Formula; System; Functional; Remark; Change in adsorption energy from the clean surface (positive if weaker) [eV]
chd adsorbed on Ru(0001) precovered with 1.9 chd per nm²; 1.59 nm² cell, chd: 1,3-cyclohexadiene; RPBE//rev-vdW-DF2; "the same calculation in rev-vdW-DF2 missed its lab check on clean surfaces; the clean surface's cell may differ in width"; 0.83